a collision-limit estimate on ωB97M-V//PBE0-D3(BJ) gives the gas-phase reaction [GaFCl2]2 → 2 GaFCl2 (remark: not checked against measurements) a maximum possible log10 k∞ at 200 °C, k∞ in s⁻¹ of 2.0, a maximum possible log10 k∞ at 300 °C, k∞ in s⁻¹ of 5.1 and a maximum possible log10 k∞ at 400 °C, k∞ in s⁻¹ of 7.2. a collision-limit estimate on r2SCAN-D4//PBE0-D3(BJ) gives the gas-phase reaction Mo(nPr)Cl5 → MoCl5 + nPr (remark: not checked against measurements; at the collision or kT/h limit) a maximum possible log10 k∞ at 200 °C, k∞ in s⁻¹ of 13.0 and a maximum possible log10 k∞ at 300 °C, k∞ in s⁻¹ of 13.1. a collision-limit estimate on PBE0-D3(BJ) predicts that the gas-phase reaction Ir(acac)(CO)2 → Ir(acac)(CO) + CO (acac: acetylacetonato) (remark: not checked against measurements) has a maximum possible log10 k∞ at 200 °C, k∞ in s⁻¹ of -14.8, a maximum possible log10 k∞ at 300 °C, k∞ in s⁻¹ of -9.0 and a maximum possible log10 k∞ at 400 °C, k∞ in s⁻¹ of -5.0. a collision-limit estimate on ωB97M-V//PBE0-D3(BJ) predicts that the gas-phase reaction CHBr3 → CHBr2 + Br (remark: not checked against measurements) has a maximum possible log10 k∞ at 200 °C, k∞ in s⁻¹ of -9.3, a maximum possible log10 k∞ at 300 °C, k∞ in s⁻¹ of -4.6 and a maximum possible log10 k∞ at 400 °C, k∞ in s⁻¹ of -1.3. a collision-limit estimate on ωB97M-V//PBE0-D3(BJ) predicts that the gas-phase reaction InH2F → InHF + H (remark: not checked against measurements) has a maximum possible log10 k∞ at 200 °C, k∞ in s⁻¹ of -15.6, a maximum possible log10 k∞ at 300 °C, k∞ in s⁻¹ of -9.9 and a maximum possible log10 k∞ at 400 °C, k∞ in s⁻¹ of -6.0. a collision-limit estimate on CCSD(T)//PBE0-D3(BJ) predicts that the gas-phase reaction MgCp(OSiMe3) → MgCp + OSiMe3 (remark: not checked against measurements) has a maximum possible log10 k∞ at 200 °C, k∞ in s⁻¹ of -35.4, a maximum possible log10 k∞ at 300 °C, k∞ in s⁻¹ of -25.8 and a maximum possible log10 k∞ at 400 °C, k∞ in s⁻¹ of -19.1. a collision-limit estimate on PBE0-D3(BJ) predicts that the gas-phase reaction TaCl4(NHEt) → TaCl4 + NHEt (remark: not checked against measurements) has a maximum possible log10 k∞ at 200 °C, k∞ in s⁻¹ of -16.1, a maximum possible log10 k∞ at 300 °C, k∞ in s⁻¹ of -9.9 and a maximum possible log10 k∞ at 400 °C, k∞ in s⁻¹ of -5.6. a collision-limit estimate on PBE0-D3(BJ) predicts that the gas-phase reaction AuCl(thf) → AuCl + THF (thf: tetrahydrofuran) (remark: not checked against measurements) has a maximum possible log10 k∞ at 200 °C, k∞ in s⁻¹ of 3.1, a maximum possible log10 k∞ at 300 °C, k∞ in s⁻¹ of 5.7 and a maximum possible log10 k∞ at 400 °C, k∞ in s⁻¹ of 7.5. a collision-limit estimate on ωB97M(2)//PBE0-D3(BJ) gives the gas-phase reaction Co(CO)3(NO) → Co(CO)3 + NO (remark: not checked against measurements; the functionals disagree widely; far from the other functionals) a maximum possible log10 k∞ at 200 °C, k∞ in s⁻¹ of -16.7, a maximum possible log10 k∞ at 300 °C, k∞ in s⁻¹ of -10.5 and a maximum possible log10 k∞ at 400 °C, k∞ in s⁻¹ of -6.1. a collision-limit estimate on r2SCAN-D4//PBE0-D3(BJ) predicts that the gas-phase reaction Cu(EtCp)2 → Cu(EtCp) + EtCp (remark: not checked against measurements; the functionals disagree widely) has a maximum possible log10 k∞ at 200 °C, k∞ in s⁻¹ of -7.5, a maximum possible log10 k∞ at 300 °C, k∞ in s⁻¹ of -2.7 and a maximum possible log10 k∞ at 400 °C, k∞ in s⁻¹ of 0.8. a collision-limit estimate on PBE0-D3(BJ) gives the gas-phase reaction SnCl(OiPr)3 → SnCl(OiPr)2 + OiPr (remark: not checked against measurements) a maximum possible log10 k∞ at 200 °C, k∞ in s⁻¹ of -11.9, a maximum possible log10 k∞ at 300 °C, k∞ in s⁻¹ of -6.1 and a maximum possible log10 k∞ at 400 °C, k∞ in s⁻¹ of -2.1. a collision-limit estimate on ωB97M-V//PBE0-D3(BJ) gives the gas-phase reaction Ir(thd)3 → Ir(thd)2 + thd (thd: 2,2,6,6-tetramethyl-3,5-heptanedionato) (remark: not checked against measurements) a maximum possible log10 k∞ at 200 °C, k∞ in s⁻¹ of -14.5, a maximum possible log10 k∞ at 300 °C, k∞ in s⁻¹ of -7.9 and a maximum possible log10 k∞ at 400 °C, k∞ in s⁻¹ of -3.3.